Calculated properties

crystal  system  theory  remark  result
hydroxylated α-cristobalite SiO2(101) (4.9 OH/nm², single silanols)  etch step (*O)3Si(CH3) + HF(g) + H2O(g) → (*O)3SiF + CH4(g) + H2O(g) (HF replacing CH3, with H2O as the proton's relay), cell area 1.63 nm²  HSE06-D3(BJ)//r²SCAN+rVV10  -  calculated gap of the thin slab with its surface states (before the step) 7.57 eV; highest occupied level of the slab (before the step, relative to vacuum) -8.83 eV; lowest unoccupied level of the slab (before the step, relative to vacuum) -1.27 eV
La at the Σ5 (210)/[001] symmetric tilt GB in body-centred cubic Mo  solute swapped for a Mo atom 0.3 Å from the plane of the boundary, one per 0.89 nm² of boundary area  r2SCAN  this method missed its lab check  segregation energy from a substitutional site in bulk Mo (negative if bound) -1.30 eV
monoclinic hafnia  Pb atom occupying a Hf lattice site, charge +1, spin 1/2, about C1 symmetry, nucleus: Hf with 7 O at 2.04 to 2.22 Å, 2.17 Å from the atom with the most spin  r²SCAN on HSE06 geometries  -  net spin on the atom (in its Voronoi cell) -0.014 electrons
bare RuO2(110)  ordered monolayer of the thiol C4H10S (R-SH → RS* + H*, R = butyl, H* on a surface anion), 5.1 molecules per nm², 2 per cell  rev-vdW-DF2  not checked against measurements; r2SCAN+rVV10's magnetism here may be an artefact  work function of the uncoated surface 5.68 eV